Simulation summary

Formula; Symmetry; System; Functional; Remark; Result
CuFeHf2; Fm-3m, no. 225; -; HSE06; doubtful: it includes the strain energy of another functional's geometry; enthalpy of formation -0.01 eV atom⁻¹
laitakarite (Bi4Se3); R-3m, no. 166; Sc replacing Bi (6-fold site), on 1 of 16 sublattice sites; optB88-vdW; -; theoretical energy separation between the highest filled and lowest empty states 0.000 eV
La2NiO4; Cmce; Pb substituting for La, 12.5% Pb; optB86b-vdW; doubtful; "total magnetization of the cell 3.366 μ_B; maximum local spin moment 0.663 μ_B"
Ni2Co2Ru3 (010) surface; Cm, no. 8; 3.9 Å slab; BEEF-vdW; -; workfunction 4.61 eV
ordered BaSe0.4S0.4Te0.2; Immm, no. 71; -; HSE06; -; average nearest-neighbor distance around S (CN = 6) 3.287 Å
AlCu2 (001) surface; Cmcm, no. 63; 8.5 Å slab; mBEEF; doubtful: it includes the strain energy of another functional's geometry; surface energy per unit area 1.26 J m⁻²
Ni12Sc2P7; P-6, no. 174; Ta replacing Sc (15-fold site), on 1 of 4 sublattice sites; PBEsol; -; N(E) within ~0.4 eV of EF 0.514 states/eV per atom
Ni3Pt2Co2 (100) surface; C2/m, no. 12; 8.0 Å slab; PBEsol; -; "average nearest-neighbor distance ⟨dNN⟩ 2.472 Å; slab thickness d between the centres of the outermost atoms 7.085 Å; shortest interatomic distance d_min 2.445 Å"
TaTi4N4; I4/m, no. 87; -; MACE-MPA-0 (machine-learned potential); -; average volume per atom 10.8 A^3/atom
LiScTiRuO6; P21; -; PBEsol; -; enthalpy of formation -2.48 eV atom⁻¹
In6Se3S5; R3m; Pb substituting for In (next to 4 S), 1 in 12; optPBE-vdW; -; N(E) within ~0.4 eV of EF 0.291 states/eV per atom
InTiHf2C; P2/m, no. 10; Pb replacing In, on 1 of 6 sublattice sites; r2SCAN; -; "unit-cell parameter a 4.245 Å; cell parameter along the b axis 4.467 Å; unit-cell parameter c 4.549 Å; average distance from the dopant site to its 12 nearest neighbors 3.143 Å; atomic volume change ΔΩ/Ω0 0.200 %"
CdZn2S3; P31m; (10-10) surface, 17.5 Å film; PBEsol; -; ionisation energy 5.92 eV
GaAu2Mn (110) surface; Fm-3m, no. 225; 6.7 Å slab; WC; doubtful: it includes the strain energy of another functional's geometry; surface energy per unit area 1.15 J m⁻²
ordered LiSr0.5Ca0.5MgSiN3; C2, no. 5; -; PET-MAD-S 1.6 (machine-learned potential); -; enthalpy of formation -1.20 eV atom⁻¹
InZn2Hf3 (110) surface; P4/mmm, no. 123; 8.5 Å slab; HSE06; -; N(E) within ~0.2 eV of EF 0.696 states/eV per atom
Ga6NiLa2 (111) surface; Fm-3m, no. 225; 10.2 Å slab; PBEsol+DMFT; -; "maximum PM-phase persistent d-shell moment 0.058 μ_B; largest equal-time local magnetic moment of any d shell 0.994 μ_B; QP mass enhancement 1.054"
GaHf3N; Cmcm, no. 63; neutral interstitial N, 30-atom supercell; r2SCAN; -; maximum displacement of a host atom from its unrelaxed position 0.147 Å
Si3CGe2; C2221, no. 20; neutral Ge monovacancy (site 2 of 2), 24-atom supercell; r2SCAN+rVV10+SOC; -; theoretical energy separation between the highest filled and lowest empty states 0.000 eV
Pt4Th3; R-3, no. 148; neutral Pt monovacancy (site 3 of 3), 28-atom supercell; HSE06; -; N(E) within ~0.4 eV of EF 0.526 states/eV per atom
CuNi14Co; Amm2, no. 38; neutral Cu-on-Ni antisite (site 6 of 7), 48-atom supercell; BEEF-vdW; -; "N(E) within ~0.4 eV of EF 1.431 states/eV per atom; degree of spin polarisation around EF -67.37 %; total magnetization of the cell 28.68 μ_B; maximum local spin moment 1.726 μ_B"
SnTa4C2P; -; (11-20)-oriented film, approximately 8 Å thick, indexed in the ordered unit cell, with Ge on the outermost Sn sites; HSE06; -; workfunction 4.21 eV
AlIn2P3; Pm, no. 6; Ge replacing Al (site 2 of 2), on 1 of 4 sublattice sites; r2SCAN; -; ΔE_sub 2.17 eV
ZrRhAg2; I4/mmm; -; SevenNet-0 (machine-learned potential); -; "arithmetic mean of the Voigt and Reuss shear moduli 33.65 GPa; VRH Young's modulus 93.82 GPa; stiffness matrix element C11 189.0 GPa; stiffness matrix element C12 171.1 GPa; stiffness matrix element C13 110.3 GPa; stiffness matrix element C33 183.8 GPa"
In2Al2P3As; Cmm2; Fe substituting for Al, 1 in 8; rMS-RPBEl; -; "total magnetization of the cell 5.003 μ_B; maximum local spin moment 3.544 μ_B"
InNiSc2; P4/mmm, no. 123; -; r2SCAN; -; "unit-cell parameter a 3.213 Å; unit-cell parameter c 7.349 Å"
Al6CuNi4Pt; P4mm, no. 99; neutral Ni monovacancy (site 2 of 4), 24-atom cell, chemical potentials of the pure elements; PBEsol; -; energy of formation 1.48 eV
Ag2Pd3Pt; P21/m, no. 11; -; r2SCAN+SOC; -; N(E) within ~0.4 eV of EF 0.904 states/eV per atom
AlSb (010) surface; Cm, no. 8; 4.8 Å slab; PBEsol; -; "average nearest-neighbor distance ⟨dNN⟩ 2.674 Å; slab thickness d between the centres of the outermost atoms 2.886 Å; shortest interatomic distance d_min 2.552 Å"
Sn2InCu; P4/mmm, no. 123; Ga replacing In, with 12.5% gallium; LDA; doubtful: the k-mesh, or the interpolation on it, may be too coarse; N(E) within ~0.4 eV of EF 0.387 states/eV per atom
Co4PdNi; Amm2; (010) surface, 6.4 Å film; r2SCAN; -; net magnetization 1.48 μ_B/atom
VSr2N3 (001) surface; C2/c, no. 15; 6.1 Å slab; HSE06; -; theoretical electronic band gap 2.66 eV